[r²SCAN] YRh4Sn (#216): per-atom electron population of the occupied Y(4d) states = 2.2, occupied Y 4d band center relative to the Fermi level = -2.57 eV, per-atom electron population of the occupied Rh(4d) states = 8.3, occupied Rh 4d band center relative to the Fermi level = -2.46 eV, per-atom electron population of the occupied Sn(5s) states = 1.4, occupied Sn 5s band center relative to the Fermi level = -7.86 eV
[r²SCAN] Sr3GaIrO7 (#8): per-atom electron population of the occupied Ga(4s) states = 0.5, occupied Ga 4s band center relative to the Fermi level = -6.37 eV, per-atom electron population of the occupied Ga(4p) states = 0.7, occupied Ga 4p band center relative to the Fermi level = -3.94 eV, per-atom electron population of the occupied Ir(5d) states = 6.4, occupied Ir 5d band center relative to the Fermi level = -4.84 eV
[r2SCAN+rVV10] CsLiAg2Cl4 (I-42m): per-atom electron population of the occupied Cs(5p) states = 6.0, barycentre of the filled part of the Cs 5p band referenced to the valence band edge E_v = -7.01 eV, per-atom electron population of the occupied Ag(4d) states = 9.9, barycentre of the filled part of the Ag 4d band referenced to the valence band edge E_v = -2.26 eV, per-atom electron population of the occupied Cl(3p) states = 5.7, barycentre of the filled part of the Cl 3p band referenced to the valence band edge E_v = -2.68 eV
[r²SCAN] Sc3PtGe3 (#12): per-atom electron population of the occupied Sc(3d) states = 1.9, occupied Sc 3d band center relative to the Fermi level = -1.99 eV, per-atom electron population of the occupied Pt(5d) states = 9.0, occupied Pt 5d band center relative to the Fermi level = -4.17 eV, per-atom electron population of the occupied Ge(4s) states = 1.4, occupied Ge 4s band center relative to the Fermi level = -9.16 eV
[r²SCAN] Sc3Rh4Sn (#166): per-atom electron population of the occupied Sc(3d) states = 1.8, occupied Sc 3d band center relative to the Fermi level = -2.85 eV, per-atom electron population of the occupied Rh(4d) states = 8.4, occupied Rh 4d band center relative to the Fermi level = -3.01 eV, per-atom electron population of the occupied Sn(5s) states = 1.3, occupied Sn 5s band center relative to the Fermi level = -8.77 eV
[r2SCAN+U+rVV10] Cs3K3MnCl8 (#166): per-atom electron population of the occupied Cl(3p) states = 5.8, barycentre of the filled part of the Cl 3p band referenced to the valence band edge E_v = -1.52 eV
[r2SCAN+rVV10] Tl3IBrF (#11): per-atom electron population of the occupied Tl(6s) states = 1.8, barycentre of the filled part of the Tl 6s band referenced to the valence band edge E_v = -3.59 eV, per-atom electron population of the occupied Tl(6p) states = 0.8, barycentre of the filled part of the Tl 6p band referenced to the valence band edge E_v = -2.89 eV, per-atom electron population of the occupied I(5p) states = 5.2, barycentre of the filled part of the I 5p band referenced to the valence band edge E_v = -1.18 eV
[r²SCAN] Ca2In3Sn3 (#47): per-atom electron population of the occupied Sn(5p) states = 2.8, occupied Sn 5p band center relative to the Fermi level = -2.59 eV
[r²SCAN] NaMn(SeO4)2 (C2/m): per-atom electron population of the occupied Mn(3d) states = 4.9, barycentre of the filled part of the Mn 3d band referenced to the valence band edge E_v = -3.08 eV, per-atom electron population of the occupied Se(4p) states = 1.4, barycentre of the filled part of the Se 4p band referenced to the valence band edge E_v = -6.58 eV, per-atom electron population of the occupied O(2p) states = 4.9, barycentre of the filled part of the O 2p band referenced to the valence band edge E_v = -3.54 eV
[r²SCAN] Ca2Ag4Ga3Al (#115): per-atom electron population of the occupied Al(3p) states = 2.5, occupied Al 3p band center relative to the Fermi level = -2.93 eV
[r²SCAN] Ba2Gd(BO3)2Cl (#11): per-atom electron population of the occupied Ba(5p) states = 5.9, barycentre of the filled part of the Ba 5p band referenced to the valence band edge E_v = -10.85 eV, per-atom electron population of the occupied Gd(5d) states = 1.2, barycentre of the filled part of the Gd 5d band referenced to the valence band edge E_v = -3.21 eV, per-atom electron population of the occupied Gd(4f) states = 7.1, barycentre of the filled part of the Gd 4f band referenced to the valence band edge E_v = -2.17 eV
[r²SCAN] Pd5Au5Zn2 (#12): per-atom electron population of the occupied Pd(4d) states = 9.5, occupied Pd 4d band center relative to the Fermi level = -2.37 eV, per-atom electron population of the occupied Au(5d) states = 9.7, occupied Au 5d band center relative to the Fermi level = -4.32 eV, per-atom electron population of the occupied Zn(3d) states = 10, occupied Zn 3d band center relative to the Fermi level = -7.37 eV